Simulation summary

Task: estimate the PBEsol result for the band of the symmetric N-C stretch of CH3 bonded to N (mixed with the rock of CH3 bonded to N; Si-N stretch of N bonded to two C and Si; the higher in wavenumber of 2 such; one mode per cell) at the reacting site after the step O-H* + SiMe2(NMe2)2 → O-SiMe(NMe2)2* + CH4 on α-cristobalite SiO2(101) with 4.9 single silanols per nm² (1.6 nm² cell) (remark: not checked against measurements; the product may have lower forms).
Answer: infrared intensity per cell for polarization perpendicular to the surface 53 km/mol